DFT-PBEsol gives Pd(Ta) in L21 TaCo2Al (1 out of 8) a D(E) averaged from about 0.4 eV below to about 0.4 eV above E_F of 0.666 states/eV per atom, a spin polarisation of the electronic states near the Fermi level of 5.91 %, a total spin moment per cell of 11.14 Bohr magnetons and a largest atomic spin magnetic moment of 0.745 Bohr magnetons.